Crystal  Symmetry  Case  Method  W_ad on Zn(0001) (PBEsol) [J m⁻²]  PBEsol wetting ratio with Zn(0001)
ZrReSi  P-62m  partner: Zn(0001)  DFT (PBEsol)  3.16  3.27
ZrHfSi  Fmmm  partner: Zn(0001)  DFT (PBEsol)  2.99  3.09